DFT results

| crystal | space group | method | result |
|---|---|---|---|
| Na5CoO2Te | P4/mmm | r²SCAN | mean atoms-in-molecules (AIM) basin volume for Na 10.1 Å³; mean atoms-in-molecules (AIM) basin volume for Co 36.4 Å³; mean atoms-in-molecules (AIM) basin volume for O 18.9 Å³; mean atoms-in-molecules (AIM) basin volume for Te 59.1 Å³ |
| LaPtAl$_{11}$ | C2/m | r²SCAN | mean atoms-in-molecules (AIM) basin volume for La 22.3 Å³; mean atoms-in-molecules (AIM) basin volume for Pt 34.0 Å³; mean atoms-in-molecules (AIM) basin volume for Al 15.4 Å³ |
| Rh$_2$CrGa | P4/mmm | r²SCAN | mean atoms-in-molecules (AIM) basin volume for Rh 16.8 Å³; mean atoms-in-molecules (AIM) basin volume for Cr 9.9 Å³; mean atoms-in-molecules (AIM) basin volume for Ga 11.3 Å³ |
| BaRhCuSb$_2$ | P4/nmm | r²SCAN | mean atoms-in-molecules (AIM) basin volume for Ba 25.4 Å³; mean atoms-in-molecules (AIM) basin volume for Rh 22.0 Å³; mean atoms-in-molecules (AIM) basin volume for Cu 16.9 Å³; mean atoms-in-molecules (AIM) basin volume for Sb 26.6 Å³ |
| BaMg$_5$Pd$_2$ | Immm | r²SCAN | mean atoms-in-molecules (AIM) basin volume for Ba 30.2 Å³; mean atoms-in-molecules (AIM) basin volume for Mg 12.2 Å³; mean atoms-in-molecules (AIM) basin volume for Pd 50.1 Å³ |
| Cr2FeRh9 | P4/mmm | r²SCAN | mean atoms-in-molecules (AIM) basin volume for Cr 9.6 Å³; mean atoms-in-molecules (AIM) basin volume for Fe 9.9 Å³; mean atoms-in-molecules (AIM) basin volume for Rh 14.8 Å³ |
| Ru$_2$Rh$_4$Pd | R$\bar{3}$m | r²SCAN | mean atoms-in-molecules (AIM) basin volume for Ru 13.3 Å³; mean atoms-in-molecules (AIM) basin volume for Rh 13.9 Å³; mean atoms-in-molecules (AIM) basin volume for Pd 14.4 Å³ |
| Ba$_2$Ca$_2$Au$_3$ | C2/m | r²SCAN | mean atoms-in-molecules (AIM) basin volume for Ba 31.1 Å³; mean atoms-in-molecules (AIM) basin volume for Ca 17.2 Å³; mean atoms-in-molecules (AIM) basin volume for Au 46.8 Å³ |
| AgTeO$_4$ | C2/c | r²SCAN | mean atoms-in-molecules (AIM) basin volume for Ag 16.2 Å³; mean atoms-in-molecules (AIM) basin volume for Te 9.0 Å³; mean atoms-in-molecules (AIM) basin volume for O 13.2 Å³ |
| Ca$_6$SbAs$_2$I$_3$ | C2/m | r2SCAN+rVV10 | mean atoms-in-molecules (AIM) basin volume for Ca 15.2 Å³; mean atoms-in-molecules (AIM) basin volume for Sb 51.3 Å³; mean atoms-in-molecules (AIM) basin volume for As 43.7 Å³; mean atoms-in-molecules (AIM) basin volume for I 50.1 Å³ |
| Mg4Ag3Ga5 | P-1 | r²SCAN | mean atoms-in-molecules (AIM) basin volume for Mg 7.1 Å³; mean atoms-in-molecules (AIM) basin volume for Ag 24.5 Å³; mean atoms-in-molecules (AIM) basin volume for Ga 24.1 Å³ |
| EuYCuSeS$_2$ | Cmcm | r²SCAN | mean atoms-in-molecules (AIM) basin volume for Eu 20.5 Å³; mean atoms-in-molecules (AIM) basin volume for Y 14.4 Å³; mean atoms-in-molecules (AIM) basin volume for Cu 13.5 Å³; mean atoms-in-molecules (AIM) basin volume for Se 29.5 Å³; mean atoms-in-molecules (AIM) basin volume for S 28.9 Å³ |
| Mg$_8$InBi$_6$ | R$\bar{3}$ | r2SCAN+rVV10 | mean atoms-in-molecules (AIM) basin volume for Mg 8.5 Å³; mean atoms-in-molecules (AIM) basin volume for In 26.4 Å³; mean atoms-in-molecules (AIM) basin volume for Bi 55.0 Å³ |
| TiMnPt2 | Pmmm | r²SCAN | mean atoms-in-molecules (AIM) basin volume for Ti 9.5 Å³; mean atoms-in-molecules (AIM) basin volume for Mn 10.7 Å³; mean atoms-in-molecules (AIM) basin volume for Pt 19.8 Å³ |
| K$_3$Ca$_2$PaTe$_6$ | C2/m | r2SCAN+rVV10 | mean atoms-in-molecules (AIM) basin volume for K 22.4 Å³; mean atoms-in-molecules (AIM) basin volume for Ca 14.9 Å³; mean atoms-in-molecules (AIM) basin volume for Pa 22.2 Å³; mean atoms-in-molecules (AIM) basin volume for Te 51.8 Å³ |
| NiCo$_2$Mn$_3$(PO$_4$)$_6$ | P1 | r2SCAN+U | mean atoms-in-molecules (AIM) basin volume for Ni 8.3 Å³; mean atoms-in-molecules (AIM) basin volume for Co 10.5 Å³; mean atoms-in-molecules (AIM) basin volume for Mn 6.6 Å³; mean atoms-in-molecules (AIM) basin volume for P 2.8 Å³; mean atoms-in-molecules (AIM) basin volume for O 14.4 Å³ |
| Zr3PtAl3Ge2 | P-62m | r²SCAN | mean atoms-in-molecules (AIM) basin volume for Zr 15.3 Å³; mean atoms-in-molecules (AIM) basin volume for Pt 32.2 Å³; mean atoms-in-molecules (AIM) basin volume for Al 9.0 Å³; mean atoms-in-molecules (AIM) basin volume for Ge 26.6 Å³ |
| Ti2Cr | Cmcm | r²SCAN | mean atoms-in-molecules (AIM) basin volume for Ti 14.3 Å³; mean atoms-in-molecules (AIM) basin volume for Cr 20.6 Å³ |
| Sc8AsSe3S4 | R-3m | r²SCAN | mean atoms-in-molecules (AIM) basin volume for Sc 11.1 Å³; mean atoms-in-molecules (AIM) basin volume for As 29.0 Å³; mean atoms-in-molecules (AIM) basin volume for Se 28.7 Å³; mean atoms-in-molecules (AIM) basin volume for S 25.1 Å³ |
| Ni5AgZn6 | Cmmm | r²SCAN | mean atoms-in-molecules (AIM) basin volume for Ni 12.3 Å³; mean atoms-in-molecules (AIM) basin volume for Ag 15.9 Å³; mean atoms-in-molecules (AIM) basin volume for Zn 11.5 Å³ |
| Nb$_2$Co$_3$Ir$_3$ | P$\bar{6}$m2 | r²SCAN | mean atoms-in-molecules (AIM) basin volume for Nb 11.9 Å³; mean atoms-in-molecules (AIM) basin volume for Co 11.8 Å³; mean atoms-in-molecules (AIM) basin volume for Ir 17.2 Å³ |
| Ti2NbRh3 | P4/mmm | r²SCAN | mean atoms-in-molecules (AIM) basin volume for Ti 9.2 Å³; mean atoms-in-molecules (AIM) basin volume for Nb 14.7 Å³; mean atoms-in-molecules (AIM) basin volume for Rh 19.1 Å³ |
| Sr$_3$GaSb$_3$ | Cmce | r2SCAN+rVV10 | mean atoms-in-molecules (AIM) basin volume for Sr 21.6 Å³; mean atoms-in-molecules (AIM) basin volume for Ga 18.7 Å³; mean atoms-in-molecules (AIM) basin volume for Sb 51.0 Å³ |
| CoPd$_3$ | P4/mmm | r²SCAN | mean atoms-in-molecules (AIM) basin volume for Co 10.6 Å³ |
| Mg$_{14}$NiFeO$_{16}$ | P4/mmm | r2SCAN+U | mean atoms-in-molecules (AIM) basin volume for Mg 4.5 Å³; mean atoms-in-molecules (AIM) basin volume for Ni 8.7 Å³; mean atoms-in-molecules (AIM) basin volume for Fe 9.0 Å³; mean atoms-in-molecules (AIM) basin volume for O 13.7 Å³ |
| CaCuSn | Imm2 | r²SCAN | mean atoms-in-molecules (AIM) basin volume for Ca 14.3 Å³; mean atoms-in-molecules (AIM) basin volume for Cu 20.7 Å³; mean atoms-in-molecules (AIM) basin volume for Sn 31.5 Å³ |
| Ho$_2$RhSi$_3$ | P6$_3$/mmc | r²SCAN | mean atoms-in-molecules (AIM) basin volume for Ho 15.8 Å³; mean atoms-in-molecules (AIM) basin volume for Rh 22.6 Å³; mean atoms-in-molecules (AIM) basin volume for Si 19.2 Å³ |
| RbIn$_2$CrBr$_6$ | P2$_1$/c | r2SCAN+U+rVV10 | mean atoms-in-molecules (AIM) basin volume for Rb 28.9 Å³; mean atoms-in-molecules (AIM) basin volume for In 31.1 Å³; mean atoms-in-molecules (AIM) basin volume for Cr 10.3 Å³; mean atoms-in-molecules (AIM) basin volume for Br 36.0 Å³ |
| ordered Cu$_3$Ge$_{0.5}$Si$_{0.5}$ | P4/mmm | r²SCAN | mean atoms-in-molecules (AIM) basin volume for Cu 11.3 Å³; mean atoms-in-molecules (AIM) basin volume for Ge 14.9 Å³; mean atoms-in-molecules (AIM) basin volume for Si 13.4 Å³ |
| AgSiF6 | P-1 | r²SCAN | mean atoms-in-molecules (AIM) basin volume for Ag 15.2 Å³; mean atoms-in-molecules (AIM) basin volume for Si 2.3 Å³; mean atoms-in-molecules (AIM) basin volume for F 13.2 Å³ |
| ScZrPt$_4$Ga$_2$ | P$\bar{6}$m2 | r²SCAN | mean atoms-in-molecules (AIM) basin volume for Sc 10.4 Å³; mean atoms-in-molecules (AIM) basin volume for Zr 13.2 Å³; mean atoms-in-molecules (AIM) basin volume for Pt 21.8 Å³; mean atoms-in-molecules (AIM) basin volume for Ga 13.1 Å³ |
| V$_2$W$_6$Al | C2/m | r²SCAN | mean atoms-in-molecules (AIM) basin volume for V 10.6 Å³; mean atoms-in-molecules (AIM) basin volume for W 17.9 Å³; mean atoms-in-molecules (AIM) basin volume for Al 8.6 Å³ |